First-principles data

At the HSEsol level, MgRuIrSn (F-43m) shows a density of states within about 0.4 eV of the Fermi level of 0.238 states/eV per atom.
According to PBEsol, Mo₂IrCo (P4/mmm, #123) has a formation energy of -0.13 eV/atom.